formula & space group & case & functional & remark & result \\
\hline
Ir$_{8}$Ru & - & (110) slab, about 12 Å thick ({100} on the underlying cubic axes) & optB88-vdW & - & electronic DOS in a window of about ±0.2 eV centered on the Fermi energy 0.987 states/eV per atom \\
ordered Mg$_{0.5}$Hg$_{0.5}$O & R$\bar{3}$m & $\mathrm{Bi_{Hg}}$, 1 in 13 & r2SCAN meta-GGA & - & cell spin magnetic moment 1 μ_B; maximum local spin moment 0.090 μ_B \\
PtRh$_{2}$Ru & I$\bar{4}$m2 & (100) slab, 5.7 Å film & HSE06 hybrid DFT & doubtful: it includes the strain energy of another functional's geometry & surface formation energy 2.73 J/m2 \\
FeScZr$_{2}$ & - & (001) slab, about 8 Å thick (on the ordered crystal's own axes), with Ru for the outermost Fe & SOGGA & - & E$_{vac}$ − E$_{F}$ 3.68 eV \\